DFT results

diiron silicide (Fe2Si) [P-62m], (10-10) face, 16.7 Å film / HSE06 / computed band-gap energy 0.00 eV
Co6GaAl5 [Cmmm], (010) face, 18.0 Å film / r2SCAN / specific surface energy 2.38 J m-2
Sc5IrNi4 [P4/mmm] / PBEsol / wavenumber of the lowest-lying optical phonon at the Brillouin zone centre (negative if imaginary) 54.59 1/cm
YRu2Zn2C [P4/mmm], neutral H_i, 24-atom cell / LDA / D(E) averaged from about 0.4 eV below to about 0.4 eV above EF 0.447 states/eV per atom
monoclinic lutetium sesquioxide, (100) face, 4.5 Å film / PBEsol / computed smallest valence-to-conduction band gap at the same k-point 2.842 eV; vs experiment: bulk Lu2O3 (cubic, Ia-3): band gap = 5.8 eV
RuAsSe [P2_1/c], Cl_Se, 1 in 12 / r2SCAN / lattice parameter a 6.121 Å / b-axis lattice constant 6.080 Å / cell parameter along the c axis 6.172 Å / average bond length at the dopant site (4 nearest neighbors) 2.538 Å / per-atom volume change ΔV/V0 0.284 %
niobium digermanide (NbGe2) [P3_212], Au_Ge, 1 in 18 / vdW-DF-cx (remark: doubtful: it includes the strain energy of another functional's geometry) / substitution energy E_sub 0.84 eV
Hg2Zn3SeTe4 [Cm], S_Te (site 3 of 4), 1 in 12 / r2SCAN / lattice parameter a 7.547 Å / b-axis lattice constant 4.358 Å / cell parameter along the c axis 18.02 Å / average bond length at the dopant site (4 nearest neighbors) 2.463 Å / per-atom volume change ΔV/V0 -2.210 %
Ta2CN [P-6m2] / HSEsol / D(E) averaged from about 0.4 eV below to about 0.4 eV above EF 0.403 states/eV per atom
VPt2Ni [F222] / HSE06 / D(E) averaged from about 0.4 eV below to about 0.4 eV above EF 0.606 states/eV per atom
niobium tetratelluride (NbTe4) [C2/c], Sn_Nb, 1 in 6 / PBEsol / lattice parameter a 9.263 Å / b-axis lattice constant 9.161 Å / cell parameter along the c axis 6.946 Å / average bond length at the dopant site (8 nearest neighbors) 3.136 Å / per-atom volume change ΔV/V0 2.553 %
YAgSTe [C2/m] / HSE06 / V/N 25.7 Å³ per atom
MgHgZnTe3 [Cm], Cu_Hg, 1 in 6 / r2SCAN / substitution energy E_sub 0.78 eV
CoCu [R-3m], (10-11) surface, 8.5 Å film / r2SCAN / work function φ 4.76 eV
Ru2AuAl3, (110) film, about 11 Å thick (on the ordered crystal's own axes), with Ga for the outermost Al / r2SCAN / D(E) averaged from about 0.2 eV below to about 0.2 eV above EF 0.303 states/eV per atom
Hf2Ti2GeSi7 [C2], As_Ge, 1 in 4 / r2SCAN / lattice parameter a 8.719 Å / b-axis lattice constant 8.499 Å / cell parameter along the c axis 4.942 Å / average bond length at the dopant site (14 nearest neighbors) 2.924 Å / per-atom volume change ΔV/V0 -0.040 %
CrVO4-type indium orthovanadate, Pd_V, 1 in 6 / HSE06 / computed largest gap near EF 1.937 eV / computed energy gap between occupied and unoccupied states 1.937 eV / net magnetic moment of the simulation cell (spin only) 1 μB / largest atomic spin magnetic moment 0.387 μB
LaY3Au2 [P4/mmm] / r2SCAN / C33 74.76 GPa / C44 29.37 GPa / Poisson's ratio (Voigt–Reuss–Hill average) 0.284 / vL (polycrystal) 3.342 km/s / speed of sound (shear waves, polycrystal) 1.836 km/s / Debye temperature from elastic constants 202.0 K
Sc5ZrP6 [C2/m], neutral Sc_P (site 2 of 2), 36-atom cell / r2SCAN / mean outward displacement of first-shell atoms from the defect site 0.231 Å / maximum host-atom displacement 0.546 Å
Mo2Re2S7Se [Pm], neutral Se interstitial, 24-atom cell, from the pure elements / rev-vdW-DF2 (remark: doubtful: it includes the strain energy of another functional's geometry) / defect formation energy 3.27 eV
Mg2Pd5Ag3Au2 [Cm] / vdW-DF-C09 (remark: doubtful: it includes the strain energy of another functional's geometry) / enthalpy of formation -0.31 eV atom⁻¹
Pd5Ag2 [C2/c], Pb substituting for Ag, 25% Pb / r2SCAN / lattice parameter a 12.65 Å / b-axis lattice constant 4.824 Å / cell parameter along the c axis 7.344 Å / average bond length at the dopant site (12 nearest neighbors) 2.854 Å / per-atom volume change ΔV/V0 2.440 %
Ti13Nb3 [Amm2], Ta_Ti (site 1 of 7), 1 in 26 / vdW-DF2 (remark: doubtful: it includes the strain energy of another functional's geometry) / substitution energy E_sub 0.09 eV
Pd5Au [C2/m], (010) face, 16.6 Å film / optB88-vdW (remark: doubtful) / D(E) averaged from about 0.2 eV below to about 0.2 eV above EF 1.963 states/eV per atom